r2SCAN meta-GGA predicts that Cd2 O6 P1 Y1 [R-3] has a volumetric mass density of 6.532 g/cc, an average nearest-neighbor distance of 1.877 angstrom, an a of 5.406 angstrom, a length of lattice vector c of 13.28 angstrom and an average P-site bond length (6 nearest neighbors) of 1.728 angstrom.
r2SCAN+D3(BJ) predicts that PdPbS4 [C2/m] has a volumetric mass density of 5.826 g/cc, an average nearest-neighbor distance of 2.446 angstrom, an a of 10.97 angstrom, a unit cell dimension b of 3.683 angstrom, a length of lattice vector c of 6.364 angstrom and a conventional unit cell angle β of 101.6 °.
r2SCAN meta-GGA gives Ga7 P5 Sb2 [R3m] a volumetric mass density of 4.662 g/cc, an average nearest-neighbor distance of 2.394 angstrom, an a of 3.991 angstrom, a length of lattice vector c of 68.66 angstrom and an average Ga-site bond length (4 nearest neighbors) of 2.450 angstrom.
r2SCAN meta-GGA gives rhombohedral perovskite LaCoO3 a volumetric mass density of 7.415 g/cc, an average nearest-neighbor distance of 2.023 angstrom, an a of 5.423 angstrom, a length of lattice vector c of 12.97 angstrom and an average Co-site bond length (6 nearest neighbors) of 1.926 angstrom. When it is measured, the density is 7.3 g/cm³ (perovskite, from unit-cell volume) and a = 5.439, c = 13.162 Å (rhombohedral perovskite, powder, from nitrate gel, fired at 600 C, XRD).
r2SCAN meta-GGA gives Ca4 Mg2 S1 Se5 [C2/m] a volumetric mass density of 3.692 g/cc, an average nearest-neighbor distance of 2.795 angstrom, an a of 7.087 angstrom, a unit cell dimension b of 12.16 angstrom, a length of lattice vector c of 7.085 angstrom and a conventional unit cell angle β of 110.5 °.
r2SCAN meta-GGA predicts that In1 Mo2 Sn3 [Fmm2] has a volumetric mass density of 8.766 g/cc, an average nearest-neighbor distance of 2.830 angstrom, an a of 5.372 angstrom, a unit cell dimension b of 9.714 angstrom, a length of lattice vector c of 9.625 angstrom and an average In-site bond length (15 nearest neighbors) of 3.296 angstrom.
r2SCAN+D3(BJ) predicts that alpha-PtO2 [P-3m1] has a volumetric mass density of 10.93 g/cc, an average nearest-neighbor distance of 2.034 angstrom, an a of 3.131 angstrom, a length of lattice vector c of 4.063 angstrom and an average Pt-site bond length (6 nearest neighbors) of 2.034 angstrom. When PtO2 (P-3m1) is measured, the density is 10.2 g/cm³ and a = 3.08, c = 4.19 Å (hexagonal).
r2SCAN meta-GGA gives Fe3 Ga1 Ir4 [P4/mmm] a volumetric mass density of 15.32 g/cc, an average nearest-neighbor distance of 2.606 angstrom, an a of 4.255 angstrom, a length of lattice vector c of 6.023 angstrom and an average Ir-site bond length (14 nearest neighbors) of 2.779 angstrom.
r2SCAN meta-GGA gives K2InTlI6 [R3] a volumetric mass density of 4.210 g/cc, an average nearest-neighbor distance of 3.110 angstrom, an a of 8.567 angstrom, a length of lattice vector c of 21.58 angstrom and an average In-site bond length (6 nearest neighbors) of 2.952 angstrom.
r2SCAN meta-GGA predicts that As1 B2 Cs6 P3 [P1] has a volumetric mass density of 3.603 g/cc, an average nearest-neighbor distance of 2.627 angstrom, an a of 6.963 angstrom, a unit cell dimension b of 6.971 angstrom, a length of lattice vector c of 9.974 angstrom and an average Cs-site bond length (9 nearest neighbors) of 3.783 angstrom.
r2SCAN+D3(BJ) gives Bi2SeSTe [Cm] a volumetric mass density of 7.312 g/cc, an average nearest-neighbor distance of 2.888 angstrom, an avg. distance from Se to its 3 NNs of 2.856 angstrom and an avg. distance from S to its 3 NNs of 2.759 angstrom.
r2SCAN meta-GGA predicts that MgBi2O6 [C2/m] has a volumetric mass density of 7.271 g/cc, an average nearest-neighbor distance of 2.021 angstrom, an a of 10.49 angstrom, a unit cell dimension b of 3.997 angstrom, a length of lattice vector c of 6.663 angstrom and a conventional unit cell angle β of 118.3 °.